{"compound": "(11-20) ordered Zr0.5Ti0.5N surface", "space_group": "R-3m, No. 166", "system": "9.3-Å-thick slab", "method": "PBEsol", "surface energy [J/m²]": 2.78}